[HSE06 on r²SCAN geometries] non-crystalline InGaZnO4, O atom (bonded to 2 In, 1 Ga and 1 Zn; 3.32 Å from the defect) at an O vacancy (charge 0; the missing O was bonded to 2 Ga and 1 Zn; nearest metals Ga at 1.3 Å, Zn at 1.9 Å, Ga at 2.5 Å, Ga at 3.1 Å and Zn at 3.4 Å) (remark: such values missed their lab check; a learned potential made the glass): ¹⁷O quadrupolar coupling constant C_Q = 2.61 MHz